| Formula | System | Theory | Remark | Result |
|---|---|---|---|---|
| (100) germanium with a 2×1 dimer reconstruction and every dimer atom singly H-terminated | etch step (*Ge)2(*GeH)GeF + H2O(g) → (*Ge)2GeF(OH) + *GeH2 (H2O breaking the Ge-Ge dimer bond), supercell cross-section 1.28 nm² | r2SCAN+rVV10 | its k-points omit Γ, so the gap may be too wide | HOMO level of the slab before the etch step (E_vac = 0) -5.22 eV; slab LUMO energy vs. vacuum before the reaction step -3.83 eV |
| clean AlN(0001)-2×2 with Al adatoms | neutral Ga atom on Al's site, 1.00 nm² cell | r2SCAN+rVV10 | its k-points omit Γ, so the gap may be too wide | highest occupied level of the slab (with Ga in the fifth atomic layer, relative to vacuum) -4.50 eV; lowest unoccupied level of the slab (with Ga in the fifth atomic layer, relative to vacuum) -3.01 eV |
| (101)-oriented α-cristobalite SiO2 with 4.9 single surface silanol groups per square nanometer | etch step (*O)SiF3 + HF(g) → *OH + SiF4(g) (HF breaking the last Si-O back bond), supercell cross-section 1.63 nm² | r2SCAN+rVV10 | - | HOMO level of the slab before the etch step (E_vac = 0) -8.28 eV; slab LUMO energy vs. vacuum before the reaction step -1.60 eV; transition-state shift in the cell's outward dipole moment, referenced to the surface before the step -0.26 e Å |
| amorphous Si3N4 with 4.3×10¹⁴ cm⁻² NH2 and 4.3×10¹⁴ cm⁻² NH | full inhibitor layer of trimethoxy(phenyl)silane (bound by SiPh(OMe)3 + H* → SiC8H11O2* + CH4O), in-plane cell area 1.16 nm², areal density of 1.7 molecules/nm² | r2SCAN+rVV10 | one patch of a glass that a learned potential made; the slab has a lower form; this layer may not form | top of the occupied states of the slab on the absolute (vacuum) energy scale -4.44 eV; energy of the slab's lowest empty electronic level with the vacuum level at zero -1.30 eV |
| Si(100)-(2×1), with one H on each dimer atom | 1.18 nm² cell | HSE06-D3(BJ)//r2SCAN+rVV10 | - | top of the occupied states of the slab on the absolute (vacuum) energy scale -5.49 eV; energy of the slab's lowest empty electronic level with the vacuum level at zero -3.37 eV |
| amorphous HfO2 with 6.7 OH per nm² | full inhibitor layer of pivalic acid (bound by tBuCOOH + OH* → C5H9O2* + H2O), 1.19 nm² cell, 3.3 molecules per nm² | r2SCAN+rVV10 | one patch of a glass that a learned potential made | top of the occupied states of the slab on the absolute (vacuum) energy scale -5.19 eV; energy of the slab's lowest empty electronic level with the vacuum level at zero -0.93 eV |
| 4H-SiC(0001):H (1 H per top Si) | etch step (*C)3SiH + OH(g) → (*C)3Si• + H2O(g) (OH• taking H), supercell cross-section 0.98 nm² | r2SCAN+rVV10 | on the hexagonally stacked one of this polytype's two terraces | HOMO level of the slab before the etch step (E_vac = 0) -6.13 eV; slab LUMO energy vs. vacuum before the reaction step -3.29 eV; E_HOMO − E_vac of the slab (after the step, any gaseous product desorbed) -5.37 eV; bottom of the slab's unoccupied states relative to vacuum at the end of the step, with any evolved gas removed -3.63 eV |
| initially clean wurtzite ZnO(10-10) surface after adsorption of 3.0 HF molecules per nm² | 1.34 nm^2 surface supercell | r2SCAN+rVV10 | - | energy of the slab's highest occupied electronic state, with the vacuum level at zero -7.06 eV; lowest empty electronic level of the slab, measured from vacuum -5.74 eV |
| initially clean monoclinic ZrO2(-111) with 1.5 O per nm² each replaced by 2 F | 1.33 nm^2 surface supercell | r2SCAN+rVV10 | - | energy of the slab's highest occupied electronic state, with the vacuum level at zero -6.98 eV; lowest empty electronic level of the slab, measured from vacuum -2.88 eV |
| (101)-oriented anatase-phase TiO2 with HCl adsorbed on its previously bare surface at an areal density of 2.6 nm⁻² | 1.16 nm^2 surface supercell | HSE06//r2SCAN+rVV10 | - | energy of the slab's highest occupied electronic state, with the vacuum level at zero -8.52 eV; lowest empty electronic level of the slab, measured from vacuum -5.18 eV |
| a-Si2N2O with coverages of 1.7 nm⁻² for NH2, 3.4 nm⁻² for OH and 3.4 nm⁻² for NH | etch step (*NH)(*O)SiF2 + HF(g) + H2O(g) → (*O)SiF3···*NH2 + H2O(g) (HF adding across the Si-N back bond, with H2O as the proton's relay; once the site has reacted with 1 HF), site: Si, initial bonds (Å): F 1.58, F 1.60, O 1.62, N 1.68, cell area (nm²): 1.18 | r2SCAN+rVV10 | one patch of a glass that a learned potential made; one site of one small amorphous model; the surface is metastable, as it has a lower form | HOMO level of the slab before the etch step (E_vac = 0) -5.50 eV; slab LUMO energy vs. vacuum before the reaction step -1.10 eV; transition-state shift in the cell's outward dipole moment, referenced to the surface before the step -0.11 e Å; partial atomic charge (Hirshfeld) of the reacting Si in the transition structure 0.53 e |
| 4H-SiC(0001) covered by adsorbed hydrogen | neutral Ga atom on Si's site, slab area 0.98 nm² per cell | r2SCAN+rVV10 | its k-points omit Γ, so the gap may be too wide | highest occupied level of the slab (with Ga in the top atomic layer, without that site's H, relative to vacuum) -6.06 eV; lowest unoccupied level of the slab (with Ga in the top atomic layer, without that site's H, relative to vacuum) -3.37 eV |
| amorphous Al2O3 with 7.2 OH per nm² | full inhibitor layer of 2,2,6,6-tetramethyl-3,5-heptanedione (enol) (bound by Hthd + OH* → C11H19O2* + H2O), 1.11 nm² cell, 1.8 molecules per nm² | r2SCAN+rVV10 | one patch of a glass that a learned potential made; the slab has a lower form | top of the occupied states of the slab on the absolute (vacuum) energy scale -5.41 eV; energy of the slab's lowest empty electronic level with the vacuum level at zero -1.86 eV |
| OH-terminated a-WO3 (4.1 OH/nm²) as a model for tungsten native oxide | full inhibitor layer of butylphosphonic acid (bound by BuPO3H2 + OH* → PC4H10O3* + H2O), in-plane cell area 1.46 nm², areal density of 1.4 molecules/nm² | r2SCAN+rVV10 | one more molecule would fit; one patch of a glass that a learned potential made | top of the occupied states of the slab on the absolute (vacuum) energy scale -7.62 eV; energy of the slab's lowest empty electronic level with the vacuum level at zero -4.85 eV |
| AlN(10-10) (clean surface) | etch step Br2(g) → Br (on 1 Al and 1 N) + Br (on 1 Al) (Br2 breaking its Br-Br bond), supercell cross-section 0.93 nm² | r2SCAN+rVV10 | - | HOMO level of the slab before the etch step (E_vac = 0) -5.85 eV; slab LUMO energy vs. vacuum before the reaction step -2.73 eV; transition-state shift in the cell's outward dipole moment, referenced to the surface before the step -0.41 e Å |
| H-covered 4H-SiC(000-1) | neutral N atom on Si's site, 0.98 nm² cell | r2SCAN+rVV10 | includes a rearrangement of the surface; its k-points omit Γ, so the gap may be too wide | highest occupied level of the slab (with N in the sixth atomic layer, relative to vacuum) -3.12 eV; lowest unoccupied level of the slab (with N in the sixth atomic layer, relative to vacuum) -1.94 eV |